First-principles data

r²SCAN run on Ta2Ni3S8 (Pbam), (100) surface, no spin finished: surface energy γ = 0.2 J m-2
r2SCAN+rVV10 run on TiW7 (P4/mmm), (101) surface finished: surface energy γ = 4.1 J m-2
r²SCAN run on (101̄0) LiPd₂PtB surface (P6̄2m) finished: surface energy γ = 1.5 J m-2
r²SCAN run on (110) K₂HgGeTe₄ surface (I4̄2m) (remark: perhaps lowered by a distortion) finished: surface energy γ = 0.5 J m-2
r²SCAN run on (312) Ti₂Si surface (I4/mcm) finished: surface energy γ = 2.4 J m-2
r²SCAN run on (213̄0) ZnSe surface (P6₃mc) finished: surface energy γ = 0.5 J m-2; vs observed: ZnSe (F-43m): surface energy 0.6 J/m² ((110) face, fracture energy, fracture experiments)
r2SCAN+rVV10 run on InGaAsP (I212121), (102) surface finished: surface energy γ = 0.8 J m-2
r²SCAN run on (022̄1) Zr₆Ti₁₂O surface (R3̄m) finished: surface energy γ = 2.0 J m-2
r2SCAN+rVV10 run on wurtzite MgTe (P63mc), (10-10) surface finished: surface energy γ = 0.4 J m-2
r2SCAN+rVV10 run on (100) LiMgVO₄ surface (Cmcm) finished: surface energy γ = 1.1 J m-2
r²SCAN run on (110) Ho₄GeSi₃ surface (Pmm2) finished: surface energy γ = 1.2 J m-2
r²SCAN run on (101̄) Nd₂RhAg surface (P2₁/m) finished: surface energy γ = 0.9 J m-2